First-principles data

1. C$_3$Hf$_5$N$_4$Zr$_2$ in Cm, substitutional titanium on the zirconium site (next to 3 C and 3 N), 1 out of 6: HSE06 hybrid DFT (remark: doubtful: it includes the strain energy of another functional's geometry) energy of substitution 0.46 eV
2. purple plague (AuAl2) in Fm-3m, Sc substituting for Au, 1 in 16: MACE-MPA-0 (machine-learned potential) energy of substitution 2.92 eV
3. BW in C2/c, substitutional lead on the tungsten site, 1 out of 14: GGA-PBEsol energy of substitution 7.01 eV
4. AsS in P2$_1$2$_1$2$_1$, substitutional chlorine on the sulfur site (site 1 of 2), 1 out of 16: rVV10 energy of substitution -0.12 eV